- intermetallic Co2PtCu (1 1 0) in Pmmm, 8.4 Å film: EAM (force field) surface energy γ 2.2 J/m2
- intermetallic WMo2 (10-10) in P-3m1, 7.6 Å film: MACE-MPA-0 (machine-learned potential) surface energy γ 3.1 J/m2
- niobium molybdenum nitride NbMoN2 in P3m1, (11-20) surface plane, 4.4 Å film: PET-MAD-S 1.6 (machine-learned potential) surface energy γ 2.7 J/m2
- WSiGe in Pmmn, (010) surface, 4.0 Å film: PET-OMat-S (machine-learned potential) surface energy γ 1.7 J/m2
- HfSiO4 (1 0 0) in P-421m, 9.0 Å film: PET-OMAD-S (machine-learned potential) surface energy γ 0.6 J/m2
- lanthanum titanium tantalum oxide LaTi2TaO8 in I-4m2, (1 0 0) surface plane, 7.1 Å film: PW91 (remark: doubtful: it includes the strain energy of another functional's geometry) surface energy γ 0.2 J/m2
- cubic AlSb (1 1 0), 17.5 Å film: PBEsol surface energy γ 0.6 J/m2
- tungsten iridium oxide WIrO4 in P21/c, (0 0 1) surface plane, 5.2 Å film: r2SCAN surface energy γ 0.9 J/m2
- zirconium titanium nitride ZrTi2N3 in P-3m1, (10-10) surface plane, 5.3 Å film: PET-MAD-S 1.6 (machine-learned potential) surface energy γ 2.9 J/m2
- Li (1 1 0) in Fm-3m, 9.2 Å film: PBE (remark: doubtful: it includes the strain energy of another functional's geometry) surface energy γ 0.5 J/m2
- titanium vanadium oxide TiVO4 in I-4m2, (1 0 0) surface plane, 7.5 Å film: PBEsol (remark: doubtful: it includes the strain energy of another functional's geometry) surface energy γ 0.6 J/m2
- Cr3S4-type Fe3Se4 (0 1 0), 6.8 Å film: PBE surface energy γ 0.5 J/m2
- intermetallic NbWMo (0 1 0) in Fmm2, 9.0 Å film: PBEsol surface energy γ 3.0 J/m2
- zirconium titanium oxide ZrTiO4 in Pmn21, (1 0 0) surface plane, 5.8 Å film: PBEsol surface energy γ 0.4 J/m2
- B3 MgTe (1 1 0), 11.5 Å film: PET-OMAD-S+D3(BJ) (machine-learned potential) surface energy γ 0.5 J/m2
- In2PSb (11-20) in R3m, 4.4 Å film: r2SCAN (remark: doubtful: it includes the strain energy of another functional's geometry) surface energy γ 0.4 J/m2